Q: What does DFT-HSE06 give for Na on the Ca site in trigonal Ca3AuSn3Ge2 (P31m) (site fraction 1/9)?
A: The ΔE_sub is 1.2 eV.

Q: What does PET-MAD-S 1.6+D3(BJ) (machine-learned potential) give for monoclinic SrBiBS4 (C2/m)?
A: The enthalpy of formation is -1.2 eV per atom.

Task: estimate the DFT-PBEsol result for the hexagonal Hf2ZnC(10-10) surface (P63/mmc) (5.6 Å thick).
Answer: calculated bandgap 0.0 eV

Q: What does PET-OMat-S (machine-learned potential) give for the hexagonal SrAuAs(11-20) surface (P-6m2) (8.9 Å thick)?
A: The surface energy is 0.7 J/m².

Q: What does DFT-r2SCAN give for the tetragonal YNi2Al2(100) surface (I4/mmm) (7.9 Å thick)?
A: The workfunction is 4.0 eV.

Q: What does DFT-PBEsol give for hexagonal Mn5Si (P-62m)?
A: The elastic constant C33 is 523.9 GPa, the elastic constant C44 is 72.37 GPa, the polycrystalline Poisson's ratio ν (Hill average) is 0.361, the isotropic aggregate VP is 7.197 km/s, the polycrystalline shear wave velocity is 3.353 km/s and the elastic-constant Debye temperature TD is 513.6 K.

Q: What does HSE03 give for a neutral Fe monovacancy (next to 3 Fe and 9 Ni) in triclinic Fe4PdNi7 (P-1) (simulation box of 24 atoms)?
A: The DOS near EF (about ±0.4 eV) is 0.358 states/eV per atom, the spin polarisation of the electronic states near the Fermi level is -39.03 %, the net spin magnetisation per cell is 34.43 μ_B and the maximum local spin moment is 3.403 μ_B.

Task: estimate the TASK result for the tetragonal KTlSe2(101) surface (I4/mcm) (13.2 Å thick).
Answer: calculated direct band gap 1.944 eV

Q: What does PET-OMat-S (machine-learned potential) give for orthorhombic BeHgS2 (Pmn21)?
A: The atomic volume is 20 Å3/atom.

Task: estimate the DFT-PBEsol result for the trigonal Zr4CN3(11-20) surface (P-3m1) (4.8 Å thick).
Answer: workfunction 3.5 eV

Q: What does DFT-HSE06 give for trigonal ordered In0.25Al0.75As (P3m1)?
A: The calculated maximum gap around the Fermi energy is 1.839 eV and the calculated energy separation between the highest filled and lowest empty states is 1.839 eV.

Task: estimate the TM result for Sr2Rh3Zn (R-3m).
Answer: DOS near EF (about ±0.4 eV) 0.909 states/eV per atom